At the DFT-PBEsol level, tetragonal ordered K0.5Na0.5H (space group P4/mmm) shows a density of 1.457 g/cm³, a mean distance to the nearest neighbour of 2.630 Å, a mean distance from Na to its 6 nearest neighbours of 2.634 Å and a mean distance from K to its 6 nearest neighbours of 2.634 Å.
According to DFT-PBEsol, monoclinic AlAs2In2P (space group Pm) has a density of 4.762 g/cm³, a mean distance to the nearest neighbour of 2.499 Å, a lattice constant a of 7.198 Å, a lattice constant b of 4.157 Å, a lattice constant c of 10.20 Å and a β of the conventional cell of 90.03 °.
At the DFT-r2SCAN level, monoclinic HfN6Nb2Ti2Zr (space group C2) shows a density of 8.182 g/cm³, a mean distance to the nearest neighbour of 2.165 Å, a lattice constant a of 5.389 Å, a lattice constant b of 9.416 Å, a lattice constant c of 5.386 Å and a β of the conventional cell of 109.4 °.
According to DFT-PBEsol, Al5In3P2As2Sb4 (space group Cm) has a density of 4.529 g/cm³, a mean distance to the nearest neighbour of 2.518 Å, a lattice constant a of 13.99 Å, a lattice constant b of 8.415 Å, a lattice constant c of 10.13 Å and a β of the conventional cell of 133.6 °.
At the DFT-PBEsol level, Ta3Hf2C5 (space group Cm) shows a density of 13.37 g/cm³, a mean distance to the nearest neighbour of 2.220 Å, a lattice constant a of 12.74 Å, a lattice constant b of 3.090 Å, a lattice constant c of 6.063 Å and a β of the conventional cell of 92.60 °.
At the DFT-PBEsol level, monoclinic tungsten titanium niobium oxide (WTiNb2O8) (space group Pm) shows a density of 6.745 g/cm³, a mean distance to the nearest neighbour of 1.980 Å, a lattice constant a of 4.836 Å, a lattice constant b of 2.866 Å, a lattice constant c of 9.690 Å and a β of the conventional cell of 90.93 °.
At the DFT-PBEsol level, monoclinic hafnium titanium nitride (HfTi2N3) (space group P2/m) shows a density of 8.694 g/cm³, a mean distance to the nearest neighbour of 2.138 Å, a lattice constant a of 5.290 Å, a lattice constant b of 3.057 Å, a lattice constant c of 7.469 Å and a β of the conventional cell of 90.08 °.
According to DFT-r2SCAN, monoclinic Hf4IrSi8TiZr2 (space group Pm) has a density of 8.603 g/cm³, a mean distance to the nearest neighbour of 2.546 Å, a lattice constant a of 6.707 Å, a lattice constant b of 3.792 Å, a lattice constant c of 10.33 Å and a β of the conventional cell of 91.42 °.